Simulation summary

MgHf2Pt4Zn in R-3m, +1.2% uniaxial strain along [0001] by OFR2 → density of states within about 0.2 eV of the Fermi energy 0.490 states/eV per atom
Co4Pd3Ru in Immm by r2SCAN (remark: doubtful: the average over energy may be far from the value at the Fermi level itself, and can even change the other way) → density of states within about 0.2 eV of the Fermi energy 0.681 states/eV per atom